Calculated properties

Al3Ni in C2/m, (010) face, no spin | r2SCAN | WF: 4.5 eV
CoPtTaZn in F-43m, (110) face | r2SCAN | WF: 4.8 eV
CSbSc3 in Pm-3m, (110) face | r2SCAN+rVV10 | WF: 2.9 eV
PdSn2 in I4/mcm, (101) face | r2SCAN | WF: 4.3 eV